Calculated properties

| Formula | Case | Method | Remark | Removal energy (at the easiest site found, with any ligands taken from the surface) [eV] |
|---|---|---|---|---|
| Cl/Si(111), coverage 11.7 Cl nm⁻², adsorbed on the clean 2×2 adatom/rest-atom reconstruction | removal of one surface atom as SiCl2(g), periodic surface cell, 1.53 nm² in area | HSE06//r2SCAN+rVV10 | not checked against measurements; a rebuilt layer, which a real surface needn't reach; an upper bound | 0.37 |
| Br-substituted H/4H-SiC(0001̄) (one H atop each outermost C, 9.2 H per nm² replaced) | removal of one surface atom as SiBr4(g), periodic surface cell, 0.98 nm² in area | rev-vdW-DF2//r2SCAN+rVV10 | not checked against measurements; a rebuilt layer, which a real surface needn't reach; an upper bound; its electronic state is in doubt; on the hexagonally stacked one of this polytype's two terraces | 4.10 |
| Ge(100) slab with I surface coverage of 3.1 atoms per square nanometre, built from the bare p(2×2) surface with buckled dimers | removal of one surface atom as GeI2(g), periodic surface cell, 1.28 nm² in area | HSE06//r2SCAN+rVV10 | not checked against measurements; an upper bound | 3.52 |